fluorinated monoclinic HfO2(-111) with a surface F density of 18.3 × 10¹⁴ cm⁻², surface Hf atom (bonded to 5 F and O, and to N of the adsorbate; 0.1 Å below the adsorbate-free surface's top heavy atom) beside intact adsorbed SiMe3(NMe2), adsorption density 0.76 nm⁻²
functional: PBEsol ΔSCF on r2SCAN+rVV10 geometries
remark: its lab check passed, but had no case like this; the surface is metastable, as it has a lower form; its calibration, in a metal, may not carry over; a bond of the surface opens; less sure for a transition metal in a compound
core-level Hf 4f7/2 binding energy (from the vacuum level of the adsorbate-free surface, calibrated to one measured line): 24.43 eV